Calculated properties

At the r2SCAN-D4//PBE0-D3(BJ) level, the gas-phase reaction TiCp(NEtMe)3 → TiCp(NEtMe)2 + NEtMe (remark: not checked against measurements) shows a BDE_298 of 273.0 kJ/mol.
According to PBE0-D3(BJ), the gas-phase reaction Ir(iPr-amd)(chd) → Ir(chd) + iPr-amd (chd: 1,3-cyclohexadiene, iPr-amd: N,N'-diisopropylacetamidinato) (remark: not checked against measurements) has a BDE_298 of 484.3 kJ/mol and an entropy change of the reaction at 298 K and 1 bar of 214 J/(mol K).
At the ωB97M(2)//PBE0-D3(BJ) level, the gas-phase reaction SbMe2(hmds) → SbMe2 + hmds (hmds: bis(trimethylsilyl)amido) (remark: not checked against measurements) shows a BDE_298 of 297.2 kJ/mol.
At the r2SCAN-D4//PBE0-D3(BJ) level, the gas-phase reaction Co(acac)(cod) → Co(acac) + cod (acac: acetylacetonato, cod: 1,5-cyclooctadiene) (remark: not checked against measurements; the functionals disagree widely; a ground state's spin is unsure) shows a BDE_298 of 246.1 kJ/mol.
At the PBE0-D3(BJ) level, the gas-phase reaction V(NH2)4 → V(NH2)3 + NH2 (remark: not checked against measurements) shows a BDE_298 of 312.8 kJ/mol and an entropy change of the reaction at 298 K and 1 bar of 186 J/(mol K).
According to ωB97M-V//PBE0-D3(BJ), the gas-phase reaction NbO(OtBu)3 → NbO(OtBu)2 + OtBu (remark: not checked against measurements) has a BDE_298 of 461.0 kJ/mol, a ΔG_rxn at 298 K and 1 bar of 397 kJ/mol, a ΔG_rxn at 500 K and 1 bar of 351 kJ/mol and a ΔG_rxn at 700 K and 1 bar of 306 kJ/mol.
At the r2SCAN-D4//PBE0-D3(BJ) level, the gas-phase reaction InCl(OiPr)2 → In(OiPr)2 + Cl (remark: not checked against measurements) shows a BDE_298 of 361.2 kJ/mol.
According to r2SCAN-D4//PBE0-D3(BJ), the gas-phase reaction Fe(hfac)2 → Fe(hfac) + hfac (hfac: hexafluoroacetylacetonato) (remark: not checked against measurements; a ground state's spin is unsure) has a BDE_298 of 513.9 kJ/mol.